DFT results

Crystal  Case  Theory  Remark  Oxygen-17 quadrupolar coupling C_Q [MHz]
amorphous InGaZnO4 (cooled at 270 K/ps)  O atom (bonded to 3 In and 1 Ga; 3.33 Å from the defect) at an O vacancy (charge 0; the missing O was bonded to 1 In and 2 Ga; nearest metals Ga at 1.7 Å, In at 2.0 Å, Ga at 2.1 Å, Ga at 3.0 Å and Zn at 3.3 Å)  HSE06 on r2SCAN geometries  such values missed their lab check; a learned potential made the glass  2.65